Computed values

Within rev-vdW-DF2, the reaction Ru(Me-amd)2(CO)2* + O* → Ru(CH3NC(CH3)NCH2)(Me-amd)(CO)2* + OH* on Ru(0001) precovered with 5.0 O per nm² (1.59 nm² cell, Me-amd: N,N'-dimethylacetamidinate) (remark: this method missed its lab check on clean surfaces' barriers; the clean surface was searched harder than the layer; the clean surface's cell may differ in width) is found to have an E<sub>TS</sub>(covered) − E<sub>TS</sub>(clean), both relative to the gas phase of 1.52 eV. C bound to a monovacancy in Au (Fm-3m, no. 225) (C next to 5 Au) was studied in PBEsol on rescaled r2SCAN geometries (remark: not checked against measurements), where its E<sub>b</sub> of interstitial C to the vacancy (no ZPE, E<sub>b</sub> > 0 for attraction) equals 0.24 eV and its energy released when the vacancy captures an interstitial C atom (positive if exothermic, with r²SCAN zero-point correction) equals 0.26 eV. The ligand transfer F* + BCl3 → Cl* + BFCl2, which hands Cl to a top Sn atom (originally bonded to 6 F; already with 1 Cl in place of as many F) on (001) SnF<sub>4</sub> (1.65 nm² cell) was studied in HSE06-D3(BJ)//r2SCAN+rVV10 (remark: r2SCAN+rVV10 missed its lab check on barriers; the product has a lower form), where its max_(i<j) (E<sub>j</sub> − E<sub>i</sub>) along the reaction path, including desorption equals 1.38 eV. Within DFT (r2SCAN), a Zn atom (bonded to 4 O; 3.86 Å from the defect) at interstitial H (charge -1; as H on metal; nearest metals Zn at 1.6 Å, Zn at 1.8 Å, Ga at 2.5 Å, Zn at 3.1 Å and Zn at 3.3 Å) in amorphous oxide with a metal composition of In:Ga:Zn = 1:3:6 (remark: not checked against measurements; a learned potential made the glass; usually not the lowest form at this charge; without the cell's charged background, about 0.2 eV higher per unit of positive charge; with the core hole its sign may differ) is found to have a Zn 1s binding energy shift in the initial-state approximation, relative to the Zn mean in the pristine film of -0.11 eV and a Zn 1s BE shift (initial state only, same atom, defective minus pristine) of -0.09 eV. Within DFT (r2SCAN), Bi<sub>Ti</sub> in tetragonal BaTiO<sub>3</sub> (remark: the perfect host is probably unstable at 0 K) is found to have a nearest-neighbour distance d<sub>NN</sub> of Bi (neighbour: O), charge +1 of 2.06 angstrom, an off-centre displacement of the Bi atom at charge +1 of 0.12 angstrom, a nearest-neighbour distance d<sub>NN</sub> of Bi (neighbour: O), charge -1 of 2.21 angstrom and an off-centre displacement of the Bi atom at charge -1 of 0.08 angstrom. Si<sub>Mg</sub> in MgZn<sub>3</sub>Se<sub>4</sub> (P-43m, no. 215) (an ordered alloy, in the growth that favours it most, with chemical potentials relative to the elements of 0 eV for Si and -2.1 eV for Mg) was studied in r2SCAN with HSE06 band edges (remark: not checked against measurements), where its formation energy at the VBM for charge state +2 equals -1.66 eV, its formation energy at the VBM for charge state 0 equals 2.19 eV, its formation energy at the VBM for charge state -1 equals 5.20 eV and its formation energy at the VBM for charge state -2 equals 8.20 eV. The etch step (*N)SiF3 + HCl(g) → *NH + SiClF3(g) (HCl breaking the last Si-N back bond; once the site has reacted with 2 HF) on NH<sub>2</sub>/NH-terminated a-Si<sub>3</sub>N<sub>4</sub> (4.3 NH<sub>2</sub> nm⁻², 4.3 NH nm⁻²) (at the Si that starts bonded to F at 1.57, F at 1.58, F at 1.59 and N at 1.68 Å, whose 1.68 Å bond breaks, 1.16 nm² cell) was studied in HSE06-D3(BJ)//r2SCAN+rVV10 (remark: not checked against measurements; a better way to the gas may need less; its edge-sharing tetrahedra may be unusually reactive; one patch of a glass that a learned potential made; one site of one small amorphous model; the reference surface relaxed to a lower form; the surface is metastable, as it has a lower form), where its energy required to desorb the volatile reaction product equals 0.25 eV. Within r2SCAN+rVV10, a surface In atom (bonded to 5 O, and to S of the adsorbate; 1.4 Å below the adsorbate-free surface's top heavy atom; one of 2 alike) beside the adsorbed product of the step OH* + H2S → SH* + H2O on hydroxylated (111) surface of bixbyite-type In<sub>2</sub>O<sub>3</sub> with a bridging OH coverage of 3.4 nm⁻² (coverage 0.56 per nm²) (remark: the product may have lower forms) is found to have a shortest In–O bond of 2.14 angstrom, an In-O bond length (max) of 2.30 angstrom and a bond length between surface In and adsorbate S of 2.73 angstrom. H_O in a-InLaO (In:La = 5:1) (mean over sites) was studied in DD-PBE0 (remark: a learned potential made the glass; not checked against measurements), where its reaction energy per H for filling the vacancy from H<sub>2</sub> gas (negative = favorable), charge state 0 when empty and +1 when filled, Fermi level at the CBM equals 0.03 eV and its reaction energy per H for filling the vacancy from H<sub>2</sub> gas (negative = favorable), charge state +2 when empty and +1 when filled, Fermi level at the CBM equals -0.50 eV. an unsupported 6-cation-layer slab model of the rutile (P42/mnm) TiO<sub>2</sub> (110) surface (2×1 cell, bare, doped with 2 Al for Ti and 1 O vacancy per 38 Å² cell, dopants in the middle layers) was studied in r2SCAN+rVV10 (remark: not checked against measurements), where its solution energy (taking up corundum and giving off rutile TiO2) equals 0.983 eV per Al and its magnitude of the change in the vacuum-level step ΔE<sub>vac</sub> due to doping equals 0.34 eV. The etch step *Al + *NH + HF(g) + HF(g) → *Al-F + *NH-H + HF(g) (HF splitting its H-F bond over Al and NH, with a second HF as the proton's relay) on AlN(10-10) with each topmost Al capped by one OH and each topmost N by one H (0.93 nm² cell) was studied in HSE06-D3(BJ)//r2SCAN+rVV10 (remark: not checked against measurements; the surface is metastable, as it has a lower form), where its energy of co-adsorption of both molecules prior to reaction (exothermic negative) equals -1.46 eV. Within rev-vdW-DF2//r2SCAN+rVV10, OH adsorbed on GaN(0001), with three Cl for every four top Ga atoms (coverage 0.95 per nm², intact) (remark: not checked against measurements; the slab has an unscreened polarization field; at best metastable, as a reacted form is lower in r2SCAN+rVV10) is found to have a binding energy to the surface (negative if bound) of -1.72 eV. Within HISS, C<sub>O</sub> in wurtzite ZnO (P6<sub>3</sub>mc, no. 186) (net spin 0 μB at charge +4 and 1 μB at charge +3) (remark: the same atoms are lower as another defect; one charge is never the lowest (negative U); an unsure charge correction; from an extrapolated curve; such barriers missed their lab check, and real ones can be far lower) is found to have a height of the crossing point above the initial-state minimum in the configuration coordinate diagram, electron capture at q = +4 of 0.04 eV, a Marcus barrier for electron capture in charge state +4 of 0.01 eV and a Marcus activation energy for hole capture by the defect in charge state +3 of 0.09 eV. Au_4 cluster on the clean InP(110) surface (unreacted with the surface) was studied in rev-vdW-DF2 (remark: the same calculation in r2SCAN+rVV10 missed its lab check; rests on an intact structure that is metastable against reacting with the surface; the flat form isn't level), where its energy of the heaped or upright form relative to the flat-lying form equals 0.59 eV. An N atom (in C8H21N2Si; bonded to H, C and Si; donating an H bond to O) of reacted SiH2(NHtBu)2 (split into C8H21N2Si (on O) and H (on Mo)) on Mo(110) with one threefold-site O atom per two top-layer Mo atoms (2×1 periodicity) (coverage 0.55 per nm²) was studied in RPBE ΔSCF on r2SCAN+rVV10 geometries (remark: its lab check passed, but had no case like this; other products may be lower), where its N 1s BE (vs. E<sub>F</sub>, one-point calibration to experiment) equals 398.59 eV. Within DFT (r2SCAN), an ordered alloy with Ge substituting for 1 of 16 W atoms in W (Im-3m, no. 229) (neutral W15Ge cell of symmetry Pm-3m, in tension along [100], other stresses relaxed) is found to have an E<sub>strain</sub> at tensile strain ε = 15% of 251.9 meV/atom, an E<sub>strain</sub> at tensile strain ε = 16.2% of 280.1 meV/atom and an E<sub>strain</sub> at tensile strain ε = 17.5% of 307.3 meV/atom. Within hybrid DFT (HSE06), B on Mg's site next to interstitial H in MgO (Fm-3m) (charge +1, spin 1/2, about Cs symmetry, nucleus: H with 1 O at 1.15 Å, part of the defect, 1.56 Å from the atom with the most spin) (remark: this charge is never the stable one) is found to have an isotropic hyperfine constant a of the ¹H nucleus of 191 MHz, an electron–nuclear dipolar coupling A<sub>dip</sub> of ¹H (A∥ = A<sub>iso</sub> + 2A_dip) of 44.0 MHz, a Voronoi spin population of the atom of 0.267 electrons, a s-orbital spin population in the atom's PAW sphere of 0.052 electrons and a local p-channel spin population (PAW-sphere projection) of 0.025 electrons. The Ge<sub>Al</sub>–Hf<sub>Al</sub> complex in corundum (Al<sub>2</sub>O<sub>3</sub>) (charge -2, atom: Hf with 6 O at 1.98 to 2.21 Å, part of the defect) was studied in r2SCAN ΔSCF (remark: such values missed their lab check, which had only other elements; the frozen core may make Hf's shifts 10 to 20% too large), where its initial-state contribution to the Hf 4f core-level shift relative to substitutional Hf on the Al site in charge state +1 equals -2.42 eV. monoclinic (P21/c) Hf0.75Zr0.25O2 with Sc on 12.5% of the cation sites and compensating vacancies on 3.12% of the O sites (stress-free, one quasi-random Hf21Zr7Sc4O62 cell) was studied in DFT-LDA (remark: not checked against measurements), where its orientationally averaged ε<sub>∞</sub> equals 4.96. Within DFT (PBEsol), Ni (Fm-3m, no. 225) (remark: not checked against measurements) is found to have a bulk Sharvin conductance per unit area in the [1-10] direction at room temperature of 1.90 ×10¹⁵ S/m². interstitial O near the interfaces of the HfO<sub>2</sub>/SiO<sub>2</sub> stack on Si(001) (0.8 Å into the Si from interface 1, the upper (001) face of Si against SiO2, bonded to 2 Si at charge 0, bonded to 2 Si at charge -2) was studied in TASK (remark: one site in one model; one charge is only metastable; the defect moves or rebonds away from this site; not converged with the cell's size; its depth differs with its charge; the same calculation in HSE06 missed its lab check), where its (0/-1) charge transition level above the Si VBM equals 5.42 eV and its (-1/-2) charge transition level above the Si VBM equals -3.68 eV. A Ga atom (bonded to 5 O at 1.84 to 2.22 Å) in amorphous oxide with a metal composition of In:Ga:Zn = 2:3:1 (defect-free, quenched sample 7) was studied in DFT (r2SCAN) (remark: such values missed their lab check; a learned potential made the glass), where its ⁷¹Ga quadrupole coupling C_Q (eQV_zz/h) equals 29.1 MHz and its electric-field-gradient (EFG) asymmetry η equals 0.39. Within DFT (r2SCAN), the R3m phase of InGaZnO<sub>4</sub> with boron impurities occupying 6.25% of the gallium lattice sites (7.7×10²⁰ per cm³) (crystal with Ga and Zn in separate layers, periodic array of neutral dopants, at the undoped r2SCAN lattice, site symmetry m) (remark: not checked against measurements) is found to have a lattice strain Δc/c₀ at zero stress of 0.059 %, an in-plane lattice strain (⊥ c) on relaxing the cell of -0.473 %, a linear lattice dilation per unit dopant density of -3.86 Å3 and a calculated shift in band-gap energy when only the dopants' lattice strain is included of 0.025 eV. Within PBEsol + non-self-consistent spin-orbit coupling on rescaled r2SCAN geometries, an unsupported 1.24-nm-thick nanosheet with (10-10) faces, made of Ta<sub>2</sub>N (P-3m1, no. 164) (14 atomic layers, both faces Ta-terminated and cut 0.89 Å above the next Ta layer, 300 K, current along [0001]) (remark: not checked against measurements; functionals differ widely on its moments) is found to have a ballistic conductance per unit width for a Fermi level shift of -0.2 eV of 8.66 G₀/nm, a ballistic conductance per unit width for a Fermi level shift of -0.1 eV of 9.41 G₀/nm, a ballistic conductance per unit width for a Fermi level shift of +0.1 eV of 10.3 G₀/nm and a ballistic conductance per unit width for a Fermi level shift of +0.2 eV of 9.77 G₀/nm. the intermediate in the aqueous oxidation of the Cd-S bond of Cd(OH)(H2O)2-SH (a cluster model of CdS) by H2O2 (3 further explicit waters, etchant at 1 mol/L, multistep oxidation; at this point: with the bond whole and a new group other than water on the metal) was studied in B3LYP-D4/C-PCM, where its interatomic distance r(Cd-S) for the bond to the departing group equals 2.460 angstrom. Nb on Hf's site next to Sn on Hf's site in monoclinic HfO2 (P21/c) (in its lowest form at each charge) was studied in hybrid DFT (HSE06) (remark: not checked against measurements), where its change in defect formation energy at -1.5% volumetric strain under hydrostatic deformation, charge state +1, Fermi level at the VBM equals -65 meV, its change in defect formation energy at +1.5% volumetric strain under hydrostatic deformation, charge state +1, Fermi level at the VBM equals 42 meV, its formation energy at -2% (001) biaxial strain relative to the unstrained crystal, charge state +1, Fermi level at the valence band maximum equals -371 meV, its formation energy at +2% (001) biaxial strain relative to the unstrained crystal, charge state +1, Fermi level at the valence band maximum equals 240 meV, its formation energy change ΔE<sub>form</sub> at the VBM for defect charge +1 (uniaxial stress ∥ [100], -1% strain) equals -63 meV and its formation energy change ΔE<sub>form</sub> at the VBM for defect charge +1 (uniaxial stress ∥ [100], +1% strain) equals 62 meV. monolayer SnS2 on a polar monolayer of α-In2Se3-type In2Te3 (2×2 on √3×√3 cells, rotated by 30°, the polar layer strained to fit, the polar layer's dipole away from SnS2, which lies on its sixfold side) was studied in rev-vdW-DF2 (remark: not checked against measurements; rough, as the gap is nearly or fully closed; sensitive to the choice of valence shells), where its interlayer binding energy E<sub>b</sub> equals 13.63 meV Å⁻² and its interlayer distance between facing atomic planes equals 3.400 angstrom. Within DFT-LDA, Pca2₁ Hf<sub>0.75</sub>Zr<sub>0.25</sub>O<sub>2</sub> with 6.25% Ca on cation sites, compensated by vacancies on 3.12% of O sites (stress-free, one quasi-random Hf23Zr7Ca2O62 cell, single domain, axis 1 the long one and 3 along the polarization as counted from fluorite) (remark: not checked against measurements) is found to have a piezoelectric stress coefficient e<sub>33</sub> of -1.29 C/m², a piezoelectric stress coefficient e<sub>31</sub> of -0.65 C/m², a piezoelectric stress coefficient e<sub>32</sub> of -1.39 C/m², a piezoelectric stress coefficient e<sub>15</sub> of -0.06 C/m² and a piezoelectric stress coefficient e<sub>24</sub> of 0.64 C/m². the reaction cyclo[C(O)CH2CH2CHCHCH2CH2CH]* + O* → cyclo[C(O)CH2CH2CCHCH2CH2CH]* + OH* on Pt(111) was studied in optB88-vdW//rev-vdW-DF2 (remark: the same calculation in rev-vdW-DF2 missed its lab check), where its reaction barrier referenced to the separately adsorbed reactants equals 1.16 eV. the reaction Al(N(CH3)2)* + H* → Al* + HN(CH3)2* on Al/Cu-terminated θ-CuAl2(101) was studied in r2SCAN+rVV10//rev-vdW-DF2 (remark: the same calculation in rev-vdW-DF2 missed its lab check; the saddle is only one stage's, and another may be higher; DFT didn't follow the whole path), where its reaction barrier referenced to the separately adsorbed reactants equals 1.51 eV. Within rev-vdW-DF2, Al(CH<sub>3</sub>)<sub>2</sub> on Al-terminated Al<sub>3</sub>Ti(110) with 8.6 Br atoms per nm² preadsorbed (1.4 nm² cell) (remark: the surface itself rearranges; the layer rearranges into a lower form than its reference; the layer has a lower arrangement that the search missed; may include a further rebuilding of the surface) is found to have an aluminum–carbon bond length in the adsorbate of 1.95 angstrom and a carbon–hydrogen bond length in the adsorbate of 1.10 angstrom. Within DD-RSH-CAM, Pb<sub>As</sub> in alpha-As<sub>2</sub>Se<sub>3</sub> (on the 4e site with 3 Se neighbours at a mean 2.43 Å) (remark: spin-orbit coupling matters here, and is left out; this method missed its lab check) is found to have a (+/-) transition level above the valence band of 0.62 eV and a (+/-) transition level below the conduction band of 1.54 eV.